Calculated properties

RPBE gives the UNiGe (101) surface (Pnma) a DFT (RPBE) adsorption energy for H* of -0.71 eV, a DFT-RPBE OH adsorption energy of -1.51 eV and a difference in adsorption energy (H minus OH) calculated with the RPBE functional of 0.80 eV.
RPBE predicts that the β-Mg2Si (111) surface has a DFT (RPBE) adsorption energy for H* of 0.93 eV.
RPBE gives the NiTi2O5 (110) surface (Cmcm) a DFT (RPBE) adsorption energy for H* of -0.22 eV.
RPBE gives the Ti2GaSb3 (001) surface (P-4m2) (slab: large) a DFT (RPBE) adsorption energy for H* of 0.14 eV, a DFT-RPBE OH adsorption energy of 0.29 eV and a difference in adsorption energy (H minus OH) calculated with the RPBE functional of -0.15 eV.